First-principles data

Task: estimate the PET-OMAD-S+D3(BJ) (machine-learned potential) result for a free-standing 2D crystal of ordered AlTe₀.₂₅Se₀.₅S₀.₂₅.
Answer: lowest optical-branch frequency at the BZ center (negative for an imaginary mode) 37.50 1/cm

Q: What does EAM (force field) give for tetragonal FePtNi₂ (#99)?
A: The lowest optical-branch frequency at the BZ center (negative for an imaginary mode) is 104.6 1/cm.